Computed values

| crystal | space group | theory | result |
|---|---|---|---|
| LuInGa2O6 | Cm | r²SCAN | volume 12.6 Å^3/atom |
| YSnGe | Cmcm | r²SCAN | density 6.49 g/cm³; energy relative to the most stable decomposition products -12 meV per atom; crystal binding energy relative to isolated atoms 4.42 eV atom⁻¹; N(EF) 0.39 per eV per atom |